Calculated properties

Pd3Se8 (R-3), neutral O interstitial, 44-atom cell / r²SCAN / DOS within ~0.4 eV of EF: 0.515 states/eV per atom